First-principles data

- In$_{2}$O$_{3}$ in the amorphous phase, O atom (neighbours In at 2.13 Å (which has 5 O), In at 2.15 Å (6 O), In at 2.23 Å (6 O), In at 2.35 Å (6 O)), defect-free, quenched sample 1, 1 eV broadening, energy scale calibrated to ZnO's measured peak: r2SCAN with half a core hole (remark: such values missed their lab check; a learned potential made the glass) rising-edge energy at 0.25 Mb in the O K-edge absorption spectrum 531.38 eV, centre of gravity of the oxygen K-edge X-ray absorption spectrum over 528–548 eV 538.17 eV, O K-edge NEXAFS peak position (1st of 2) 533.7 eV, energy of the 2nd of 2 maxima in the oxygen K-edge X-ray absorption spectrum 536.5 eV
- InGaZnO$_{4}$ in the amorphous phase, O atom (of a hydroxyl; neighbours In at 2.12 Å (which has 6 O), In at 2.13 Å (6 O); H at 0.963 Å; 0.96 Å from the defect) at interstitial H (charge +1; as a hydroxyl; nearest metals In at 2.6 Å, In at 2.7 Å, Ga at 3.0 Å, Ga at 3.0 Å and Zn at 3.4 Å), 1 eV broadening, energy scale calibrated to ZnO's measured peak: r2SCAN with half a core hole (remark: such values missed their lab check; a learned potential made the glass) rising-edge energy at 0.25 Mb in the O K-edge absorption spectrum 533.33 eV, centre of gravity of the oxygen K-edge X-ray absorption spectrum over 528–548 eV 540.39 eV, O K-edge NEXAFS peak position (1st of 3) 535.9 eV, energy of the 2nd of 3 maxima in the oxygen K-edge X-ray absorption spectrum 540.2 eV, O K-edge XANES peak position (peak 3 of 3) 545.5 eV
- In-Ga-Zn oxide (amorphous, 2:1:2 metal atomic ratio), mean spectrum of 8 random O atoms, defect-free, quenched sample 3, 1 eV broadening, energy scale calibrated to ZnO's measured peak: r2SCAN with half a core hole (remark: such values missed their lab check; a learned potential made the glass) rising-edge energy at 0.25 Mb in the O K-edge absorption spectrum 531.80 eV, centre of gravity of the oxygen K-edge X-ray absorption spectrum over 528–548 eV 538.82 eV, oxygen K-shell absorption peak energy E$_{p}$ (only peak) 535.9 eV
- In-Ga-Zn oxide (amorphous, 1:3:2 metal atomic ratio), O atom (neighbours Zn at 2.00 Å (which has 5 O), Ga at 2.00 Å (5 O), Zn at 2.01 Å (4 O), Zn at 2.04 Å (5 O)), defect-free, quenched sample 4, rearranged to a lower form, 1 eV broadening, energy scale calibrated to ZnO's measured peak: r2SCAN with a full core hole (remark: such values missed their lab check; a learned potential made the glass) rising-edge energy at 0.25 Mb in the O K-edge absorption spectrum 532.18 eV, centre of gravity of the oxygen K-edge X-ray absorption spectrum over 528–548 eV 538.81 eV, O K-edge NEXAFS peak position (1st of 4) 534.7 eV, energy of the 2nd of 4 maxima in the oxygen K-edge X-ray absorption spectrum 537.5 eV, O K-edge XANES peak position (peak 3 of 4) 540.2 eV, O K-edge XAS peak position (4th of 4 peaks) 547.0 eV
- amorphous In-Zn-O with In:Zn = 1:3, O atom (neighbours Zn at 1.84 Å (which has 3 O), Zn at 1.92 Å (4 O), Zn at 2.01 Å (4 O), Zn at 2.12 Å (5 O); 2.83 Å from the defect) at an O vacancy (charge +2; the missing O was bonded to 2 In and 1 Zn; nearest metals In at 2.3 Å, Zn at 2.3 Å, In at 2.7 Å, Zn at 2.8 Å and Zn at 2.9 Å), 1 eV broadening, energy scale calibrated to ZnO's measured peak: r2SCAN with a full core hole (remark: such values missed their lab check; a learned potential made the glass) rising-edge energy at 0.25 Mb in the O K-edge absorption spectrum 531.68 eV, centre of gravity of the oxygen K-edge X-ray absorption spectrum over 528–548 eV 538.67 eV, O K-edge NEXAFS peak position (1st of 4) 534.7 eV, energy of the 2nd of 4 maxima in the oxygen K-edge X-ray absorption spectrum 537.0 eV, O K-edge XANES peak position (peak 3 of 4) 538.7 eV, O K-edge XAS peak position (4th of 4 peaks) 541.8 eV
- amorphous In-Ga-Zn oxide (In:Ga:Zn = 4:2:3), O atom (neighbours In at 2.10 Å (which has 5 O), Zn at 2.13 Å (4 O), In at 2.13 Å (6 O), In at 2.17 Å (5 O)), defect-free, quenched sample 3, 1 eV broadening, energy scale calibrated to ZnO's measured peak: r2SCAN with a full core hole (remark: such values missed their lab check; a learned potential made the glass) rising-edge energy at 0.25 Mb in the O K-edge absorption spectrum 531.62 eV, centre of gravity of the oxygen K-edge X-ray absorption spectrum over 528–548 eV 538.49 eV, O K-edge NEXAFS peak position (1st of 3) 534.0 eV, energy of the 2nd of 3 maxima in the oxygen K-edge X-ray absorption spectrum 538.7 eV, O K-edge XANES peak position (peak 3 of 3) 542.8 eV
- amorphous In-Ga-Zn oxide (In:Ga:Zn = 2:1:1), O atom (neighbours Ga at 1.80 Å (which has 4 O), Zn at 1.88 Å (4 O), In at 2.17 Å (6 O)), defect-free, quenched sample 3, 1 eV broadening, energy scale calibrated to ZnO's measured peak: LAK with a full core hole on r2SCAN geometries (remark: such values missed their lab check; a learned potential made the glass) rising-edge energy at 0.25 Mb in the O K-edge absorption spectrum 531.76 eV, centre of gravity of the oxygen K-edge X-ray absorption spectrum over 528–548 eV 538.79 eV, O K-edge NEXAFS peak position (1st of 3) 533.2 eV, energy of the 2nd of 3 maxima in the oxygen K-edge X-ray absorption spectrum 535.7 eV, O K-edge XANES peak position (peak 3 of 3) 537.4 eV
- amorphous In-Zn-O with In:Zn = 1:1, O atom (neighbours Zn at 2.04 Å (which has 5 O), In at 2.06 Å (5 O), In at 2.09 Å (5 O), Zn at 2.10 Å (5 O)), defect-free, quenched sample 4, 1 eV broadening, energy scale calibrated to ZnO's measured peak: r2SCAN with half a core hole (remark: such values missed their lab check; a learned potential made the glass) rising-edge energy at 0.25 Mb in the O K-edge absorption spectrum 531.52 eV, centre of gravity of the oxygen K-edge X-ray absorption spectrum over 528–548 eV 538.65 eV, O K-edge NEXAFS peak position (1st of 2) 535.5 eV, energy of the 2nd of 2 maxima in the oxygen K-edge X-ray absorption spectrum 541.7 eV
- In-Ga-Zn oxide (amorphous, 3:1:2 metal atomic ratio), O atom (of a hydroxyl; neighbours In at 2.21 Å (which has 6 O), In at 2.21 Å (5 O), In at 2.21 Å (6 O); H at 0.999 Å; 1.0 Å from the defect) at interstitial H (charge +1; as a hydroxyl; nearest metals Ga at 2.4 Å, In at 2.6 Å, In at 2.6 Å, Zn at 2.7 Å and In at 2.8 Å), 1 eV broadening, energy scale calibrated to ZnO's measured peak: r2SCAN with half a core hole (remark: such values missed their lab check; a learned potential made the glass) rising-edge energy at 0.25 Mb in the O K-edge absorption spectrum 533.09 eV, centre of gravity of the oxygen K-edge X-ray absorption spectrum over 528–548 eV 540.17 eV, O K-edge NEXAFS peak position (1st of 2) 535.0 eV, energy of the 2nd of 2 maxima in the oxygen K-edge X-ray absorption spectrum 540.8 eV
- amorphous In-Ga-Zn oxide (In:Ga:Zn = 2:2:1), O atom (neighbours Ga at 1.86 Å (which has 5 O), Ga at 1.88 Å (4 O), Zn at 2.13 Å (5 O)), defect-free, quenched sample 2, 1 eV broadening, energy scale calibrated to ZnO's measured peak: r2SCAN with a full core hole (remark: such values missed their lab check; a learned potential made the glass) rising-edge energy at 0.25 Mb in the O K-edge absorption spectrum 532.02 eV, centre of gravity of the oxygen K-edge X-ray absorption spectrum over 528–548 eV 538.54 eV, O K-edge NEXAFS peak position (1st of 4) 533.8 eV, energy of the 2nd of 4 maxima in the oxygen K-edge X-ray absorption spectrum 536.5 eV, O K-edge XANES peak position (peak 3 of 4) 538.4 eV, O K-edge XAS peak position (4th of 4 peaks) 545.8 eV
- amorphous In-Ga-O with In:Ga = 3:1, O atom (neighbours Ga at 1.83 Å (which has 4 O), In at 2.12 Å (5 O), In at 2.14 Å (6 O); 3.62 Å from the defect) at an O vacancy (charge 0; the missing O was bonded to 2 In and 1 Ga; nearest metals Ga at 1.6 Å, In at 2.0 Å, In at 2.6 Å, In at 2.9 Å and In at 3.7 Å), 1 eV broadening, energy scale calibrated to ZnO's measured peak: r2SCAN with half a core hole (remark: such values missed their lab check; a learned potential made the glass) rising-edge energy at 0.25 Mb in the O K-edge absorption spectrum 531.75 eV, centre of gravity of the oxygen K-edge X-ray absorption spectrum over 528–548 eV 538.58 eV, O K-edge NEXAFS peak position (1st of 2) 534.3 eV, energy of the 2nd of 2 maxima in the oxygen K-edge X-ray absorption spectrum 536.6 eV
- In-Ga-Zn oxide (amorphous, 4:1:1 metal atomic ratio), O atom (neighbours Zn at 2.01 Å (which has 4 O), In at 2.16 Å (6 O), In at 2.17 Å (7 O), In at 2.44 Å (6 O)), defect-free, quenched sample 4, 1 eV broadening, energy scale calibrated to ZnO's measured peak: r2SCAN with a full core hole (remark: such values missed their lab check; a learned potential made the glass) rising-edge energy at 0.25 Mb in the O K-edge absorption spectrum 531.37 eV, centre of gravity of the oxygen K-edge X-ray absorption spectrum over 528–548 eV 538.44 eV, O K-edge NEXAFS peak position (1st of 3) 533.2 eV, energy of the 2nd of 3 maxima in the oxygen K-edge X-ray absorption spectrum 539.4 eV, O K-edge XANES peak position (peak 3 of 3) 544.9 eV
- In-Ga-Zn oxide (amorphous, 3:1:1 metal atomic ratio), O atom (of a hydroxyl; neighbours In at 2.24 Å (which has 5 O), In at 2.33 Å (6 O), In at 2.37 Å (6 O), Zn at 2.49 Å (5 O); H at 0.972 Å; 0.97 Å from the defect) at interstitial H (charge +1; as a hydroxyl; nearest metals Zn at 2.5 Å, In at 2.7 Å, Zn at 2.7 Å, In at 2.8 Å and Zn at 2.8 Å), 1 eV broadening, energy scale calibrated to ZnO's measured peak: r2SCAN with a full core hole (remark: such values missed their lab check; a learned potential made the glass) rising-edge energy at 0.25 Mb in the O K-edge absorption spectrum 533.41 eV, centre of gravity of the oxygen K-edge X-ray absorption spectrum over 528–548 eV 539.07 eV, O K-edge NEXAFS peak position (1st of 2) 535.3 eV, energy of the 2nd of 2 maxima in the oxygen K-edge X-ray absorption spectrum 538.7 eV
- In-Ga-Zn oxide (amorphous, 1:2:1 metal atomic ratio), O atom (neighbours Ga at 1.83 Å (which has 4 O), Ga at 1.85 Å (4 O), In at 2.32 Å (6 O)), defect-free, quenched sample 4, 1 eV broadening, energy scale calibrated to ZnO's measured peak: LAK with a full core hole on r2SCAN geometries (remark: such values missed their lab check; a learned potential made the glass) rising-edge energy at 0.25 Mb in the O K-edge absorption spectrum 532.32 eV, centre of gravity of the oxygen K-edge X-ray absorption spectrum over 528–548 eV 538.33 eV, O K-edge NEXAFS peak position (1st of 3) 533.9 eV, energy of the 2nd of 3 maxima in the oxygen K-edge X-ray absorption spectrum 536.0 eV, O K-edge XANES peak position (peak 3 of 3) 541.0 eV
- In-Ga-Zn oxide (amorphous, 1:3:6 metal atomic ratio), O atom (neighbours Zn at 1.97 Å (which has 4 O), Zn at 2.01 Å (5 O), Zn at 2.05 Å (5 O), In at 2.10 Å (6 O)), defect-free, quenched sample 1, 1 eV broadening, energy scale calibrated to ZnO's measured peak: r2SCAN with half a core hole (remark: such values missed their lab check; a learned potential made the glass) rising-edge energy at 0.25 Mb in the O K-edge absorption spectrum 531.58 eV, centre of gravity of the oxygen K-edge X-ray absorption spectrum over 528–548 eV 538.97 eV, O K-edge NEXAFS peak position (1st of 3) 534.7 eV, energy of the 2nd of 3 maxima in the oxygen K-edge X-ray absorption spectrum 539.8 eV, O K-edge XANES peak position (peak 3 of 3) 545.8 eV
- Ga$_{2}$O$_{3}$ in the amorphous phase, O atom (neighbours Ga at 1.89 Å (which has 5 O), Ga at 1.90 Å (4 O), Ga at 1.93 Å (4 O); 3.84 Å from the defect) at an O vacancy (charge +2; the missing O was bonded to 3 Ga; nearest metals Ga at 1.7 Å, Ga at 2.0 Å, Ga at 2.0 Å, Ga at 3.0 Å and Ga at 3.5 Å), 1 eV broadening, energy scale calibrated to ZnO's measured peak: r2SCAN with a full core hole (remark: such values missed their lab check; a learned potential made the glass; includes a lasting rearrangement of the glass) rising-edge energy at 0.25 Mb in the O K-edge absorption spectrum 533.01 eV, centre of gravity of the oxygen K-edge X-ray absorption spectrum over 528–548 eV 538.64 eV, O K-edge NEXAFS peak position (1st of 3) 534.8 eV, energy of the 2nd of 3 maxima in the oxygen K-edge X-ray absorption spectrum 539.2 eV, O K-edge XANES peak position (peak 3 of 3) 543.4 eV
- In-Ga-Zn oxide (amorphous, 1:1:4 metal atomic ratio), O atom (neighbours Ga at 1.87 Å (which has 4 O), Zn at 2.01 Å (5 O), Zn at 2.02 Å (4 O), Zn at 2.09 Å (4 O)), defect-free, quenched sample 3, 1 eV broadening, energy scale calibrated to ZnO's measured peak: LAK with a full core hole on r2SCAN geometries (remark: such values missed their lab check; a learned potential made the glass) rising-edge energy at 0.25 Mb in the O K-edge absorption spectrum 532.45 eV, centre of gravity of the oxygen K-edge X-ray absorption spectrum over 528–548 eV 538.64 eV, O K-edge NEXAFS peak position (1st of 3) 534.4 eV, energy of the 2nd of 3 maxima in the oxygen K-edge X-ray absorption spectrum 539.2 eV, O K-edge XANES peak position (peak 3 of 3) 542.4 eV
- amorphous In-Ga-Zn oxide (In:Ga:Zn = 10:1:1), O atom (neighbours Ga at 1.85 Å (which has 4 O), In at 2.04 Å (5 O), In at 2.22 Å (5 O); 2.87 Å from the defect) at an O vacancy (charge +2; the missing O was bonded to 3 In; nearest metals In at 2.3 Å, In at 2.5 Å, In at 3.0 Å, In at 3.2 Å and In at 3.5 Å), 1 eV broadening, energy scale calibrated to ZnO's measured peak: r2SCAN with half a core hole (remark: such values missed their lab check; a learned potential made the glass) rising-edge energy at 0.25 Mb in the O K-edge absorption spectrum 531.15 eV, centre of gravity of the oxygen K-edge X-ray absorption spectrum over 528–548 eV 538.57 eV, O K-edge NEXAFS peak position (1st of 2) 534.0 eV, energy of the 2nd of 2 maxima in the oxygen K-edge X-ray absorption spectrum 538.8 eV